Calculated properties

Q: What does r2SCAN give for a neutral Al antisite on the Ti site (next to 8 Al, 1 Ta and 3 Ti) in Al6TaTi5 (Cmmm) (36-site supercell, all Δμ = 0 relative to the elemental phases)?
A: The E_form is 0.34 eV.

Q: What does HISS give for the (11-20) surface of In3AlO6 (P-6m2) (5.1 Å film)?
A: The valence band maximum below the vacuum level is 7.27 eV.

Q: What does r2SCAN+rVV10 give for a Cd dopant on an In site in In2La6C (Fm-3m) (1-in-8 replacement)?
A: The N(E) within ~0.4 eV of E_F is 0.944 states/eV per atom.

Q: What does HSEsol give for AlAgMg2Se4 (I-42m)?
A: The calculated bandgap energy is 2.74 eV.

Task: estimate the r2SCAN result for Ag3AsSe4 (Pmn21).
Answer: bulk modulus B 37 GPa

Task: estimate the r2SCAN result for the (001) surface of Mg3Pd3Ga2 (Cmcm) (13.1 Å film).
Answer: vacuum work function 4.34 eV

Q: What does HSEsol give for a Cu dopant on a Zn site in ZnBeS2 (Pna21) (1-in-8 replacement)?
A: The calculated largest energy gap near the Fermi level is 3.362 eV, the calculated energy of the lowest unoccupied state relative to the highest occupied state is 0.862 eV, the net μ_spin per cell is 1 μB and the maximum spin magnetic moment on a single atom is 0.508 μB.

Q: What does MACE-MPA-0 (machine-learned potential) give for a Ni dopant on a Pt site (4-fold site) in Pt3TaCa2Si4 (C222) (1-in-9 replacement)?
A: The energy of substitution is 1.19 eV.

Q: What does r2SCAN give for a Cu dopant on a Ge site in a sheet of germanium monosulfide (1-in-16 replacement) (remark: doubtful)?
A: The vacuum work function is 6.32 eV.

Q: What does r2SCAN+D3(BJ) give for a two-dimensional crystal of PtSe2Br2 (C2/m) (layer count 1)?
A: The calculated bandgap energy is 0.91 eV.

Task: estimate the r2SCAN result for a neutral Si antisite on the Ir site (site 1 of 3) in Ir4TaCa2Si3 (P-4m2) (30-site supercell, all Δμ = 0 relative to the elemental phases).
Answer: E_form 2.32 eV

Task: estimate the TASK result for a neutral Mn-on-Ge antisite in CaMnGe2O7 (C2) (33-atom cell).
Answer: net μ_spin per cell 12 μB and maximum spin magnetic moment on a single atom 3.191 μB

Task: estimate the rev-vdW-DF2 result for a Sb dopant on a Sn site in Sn2TaHfS8 (C2/m) (1-in-4 replacement) (remark: doubtful: it includes the strain energy of another functional's geometry).
Answer: energy of substitution 0.96 eV

Task: estimate the PBEsol+DMFT result for the (110) facet of AlPtCoMn (F-43m) (t_film = 8.4 Å).
Answer: maximum dynamically screened moment of a d shell in the paramagnetic state 3.921 μB and highest instantaneous on-site magnetic moment of the d electrons 4.015 μB

Task: estimate the PBEsol result for a (100) film of ScHfSn (about 8 Å thick ({110} on the underlying tetragonal axes), with Ti for the outermost Sc).
Answer: N(E) within ~0.2 eV of E_F 1.027 states/eV per atom, electron spin polarization in an energy window around E_F 20.91 % and maximum spin magnetic moment on a single atom 0.869 μB

Task: estimate the PBEsol result for V2CdZnO7 (C2).
Answer: atomic volume 12.9 Å^3/atom